Calculated properties

harmonic transition-state theory on r²SCAN+rVV10//rev-vdW-DF2 run on the reaction TiF4* + SiCl3* → TiF3* + SiCl3F* on Si-terminated C49-TiSi2(021) (axes a < c < b) (remark: the same calculation in rev-vdW-DF2 missed its lab check on barriers; the surface itself rearranges; the saddle is only one stage's, and another may be higher; DFT didn't follow the whole path) finished: log10 of the backward rate constant in s⁻¹ (300 °C, per site at unit coverages) = 2.2